DFT results

We ran r²SCAN+rVV10 on Cd$_4$Au$_4$Cs (P4/mmm) and found that its cell volume per atom is 23.2 Å³/atom. We ran DFT (r2SCAN) on CdBaOS (P6$_3$mc) and found that its heat of formation is -1.90 eV per atom. We ran r²SCAN+rVV10 on Ag2PtBr6 (P-3) and found that its heat of formation is -0.39 eV per atom. In experiments on Ag2PtBr6 (phase not stated), the formation enthalpy is -398 kJ/mol, or -0.458 eV/atom (single crystal, 298 K). When Ga8P6Se2S (C2221) is calculated with hybrid DFT (HSE06), the computed E$_g$ is 2.44 eV.